Calculated properties

Rb3MoO4 (rubidium molybdenum oxide) (space group Pmn21, orthorhombic) by r²SCAN+U+rVV10 shifted to the HSE06 gap -> refractive index at 589 nm (along a) 1.89, refractive index at 589 nm (along b) 1.89, refractive index at 589 nm (along c) 1.88
C18H13Cl2N3OS (space group P-1, triclinic) by r²SCAN+rVV10 shifted to the HSE06 gap -> refractive index at 589 nm (at 31° from b) 1.56, refractive index at 589 nm (at 40° from c) 1.98, refractive index at 589 nm (at 37° from a) 2.23
UTiNb2O10 (uranium titanium niobium oxide) (space group Fddd, orthorhombic) by r²SCAN shifted to the HSE06 gap -> refractive index at 589 nm (along a) 2.15, refractive index at 589 nm (along b) 2.17, refractive index at 589 nm (along c) 2.16
C14H20Br2O2 (space group P21/c, monoclinic) by r²SCAN+rVV10 shifted to the HSE06 gap -> refractive index at 589 nm (along b) 1.74, refractive index at 589 nm (at 39° from c) 1.75, refractive index at 589 nm (at 32° from a) 1.78
BiTiO3Cl (space group C2/m, monoclinic) by r²SCAN+rVV10 shifted to the HSE06 gap -> refractive index at 589 nm (at 35° from c) 2.27, refractive index at 589 nm (along b) 2.37, refractive index at 589 nm (at 17° from a) 2.42
HgBeTe2 (mercury beryllium telluride) (space group Cm, monoclinic) by r²SCAN+rVV10 shifted to the HSE06 gap -> refractive index at 589 nm (perpendicular to the bc plane) 3.48, refractive index at 589 nm (along b) 3.51, refractive index at 589 nm (along c) 3.77
C16H8O10V2 (space group I4122) by r²SCAN+rVV10 shifted to the HSE06 gap -> refractive index at 589 nm (across c) 1.47, refractive index at 589 nm (along c) 1.61
Li2CaSnS4 (lithium calcium tin sulfide) (space group I-42m, tetragonal) by r²SCAN shifted to the HSE06 gap -> refractive index at 589 nm (across c) 2.32, refractive index at 589 nm (along c) 2.25
HgZnS2 (mercury zinc sulfide) (space group Pmc21, orthorhombic) by r²SCAN shifted to the HSE06 gap -> refractive index at 589 nm (along a) 2.67, refractive index at 589 nm (along b) 2.77, refractive index at 589 nm (along c) 2.82
tetragonal rubidium hexaiodotellurate (space group P4/mnc, tetragonal) by r²SCAN+rVV10 shifted to the HSE06 gap -> refractive index at 589 nm (across c) 3.19, refractive index at 589 nm (along c) 3.01
Na2LiUS4 (sodium lithium uranium sulfide) (space group P2/m, monoclinic) by r²SCAN shifted to the HSE06 gap -> refractive index at 589 nm (at 48° from c) 2.19, refractive index at 589 nm (along b) 2.41, refractive index at 589 nm (at 30° from a) 2.53
thallium molybdate (space group C2, monoclinic) by r²SCAN shifted to the HSE06 gap -> refractive index at 589 nm (at 17° from c) 2.19, refractive index at 589 nm (along b) 2.19, refractive index at 589 nm (at 19° from a) 2.26